First-principles data

compound  system  theory  remark  result
pristine GaAs (110) facet  surface Ga atom (bonded to 3 As, and to N of the adsorbate; 0.1 Å below the adsorbate-free surface's top heavy atom; one of 2 alike) beside the adsorbed product of the step Ti(NMe2)4 → Ti(NMe2)3* + NMe2*, coverage = 0.74/nm2  HSE06 ΔSCF on r2SCAN+rVV10 geometries  its lab check passed, but had no case like this; its calibration, in a metal, may not carry over; the product may have lower forms  Ga 2p3/2 BE (vs. E_vac of the adsorbate-free surface, one-point calibration to experiment) 1121.63 eV
Q³ α-cristobalite SiO2(101) surface (4.9 SiOH nm⁻²)  band of the scissor of CH2 bonded to two C (mixed with the bend of CH bonded to two C and Ir; C-C stretch of CH bonded to two C and Ir; 5 modes per cell) at the reacting site after the step O-H* + Ir(EtCp)(cod) → O-Ir(cod)* + EtCpH (cod = 1,5-cyclooctadiene), 1.6 nm² per periodic cell  PBEsol  such values missed their lab check in r2SCAN+rVV10; another conformer than in r2SCAN+rVV10; the product may have lower forms  intensity-weighted mean harmonic frequency 1414 cm-1